In2GeTe in I-42d, +1.6% biaxial strain in the (001) plane by hybrid DFT (HSE06) → computed bandgap 0.3 eV
Rb2GaF5 in P4/mmm, on the lattice of K2GaF5 by hybrid DFT (HSE06) → computed bandgap 8.2 eV